Calculated properties

Within PBEsol on rescaled r²SCAN geometries, a N interstitial (N_i) in MoP (space group P-6m2) (preferred site, N with 1 P and 3 Mo as neighbors, host P displaced from regular lattice positions, NH3 as N source and H2 as by-product) (remark: not checked against measurements) is found to have an energy of solution ΔE_sol (ZPE not included) of 3.73 eV and a dissolution energy with r2SCAN zero-point correction of 3.35 eV.